At the r²SCAN level, BaSrCa2Zn2Te6 (Amm2) shows a ΔHf of -1.5 eV per atom.
According to MACE-MPA-0 (machine-learned potential), LuScAs2O8 (I-4) has an atomic volume of 11 Å3/atom.
According to r²SCAN+D3(BJ)-ATM, InSbS3 (Pnma) has an atomic volume of 24 Å3/atom.
At the HSE06 level, LaAg2In2 (Fmmm) shows an atomic volume of 25 Å3/atom.
At the Stillinger-Weber (force field) level, Zn5S2SeTe2 (Cm) (+2% isotropic strain within the (001) plane) (remark: without LO-TO splitting) shows a highest Γ-point phonon frequency of 422 1/cm.
According to HISS+SOC, Cs2SI2Cl2Br2 (Fmmm) (remark: doubtful: it includes the strain energy of another functional's geometry) has an enthalpy of mixing ΔH_mix from the I4/mmm end members Cs2SCl4Br2 and Cs2SI4Br2 of -65.53 meV atom⁻¹.
According to AM05, Mn2AlPb (I4mm) has a DOS near EF (about ±0.2 eV) of 0.820 states/eV per atom and a mean carrier speed at the Fermi energy of 1.742 10⁵ m/s.
At the r²SCAN level, Ba2TaVN6 (Amm2) shows a mean interatomic distance between tantalum and its 4 nearest neighbouring atoms of 1.922 Å.
At the GFN1-xTB (tight binding) level, In5As4Sb (I-4) (+1.2% shear strain between [001] and [110]) (remark: without LO-TO splitting) shows a highest Γ-point phonon frequency of 227 1/cm.
At the HSE06 level, Ni2TaAl3 (Cmmm) shows a DOS near EF (about ±0.2 eV) of 0.384 states/eV per atom, a Hill-averaged shear modulus GH of 75.09 GPa, a Young's modulus (Voigt–Reuss–Hill average) of 195.0 GPa, a VRH Poisson's ratio of 0.298, an aggregate compressional wave velocity VP of 5.822 km/s and a transverse wave speed cT in a polycrystalline solid of 3.121 km/s.
At the LDA level, Si4GeSn3 (R3m) (-1% isotropic strain within the (0001) plane) shows a theoretical E_gap of 0.0 eV.
At the LDA level, NaLi7O4 (Imm2) (remark: doubtful: it includes the strain energy of another functional's geometry) shows a ΔHf of -2.0 eV per atom.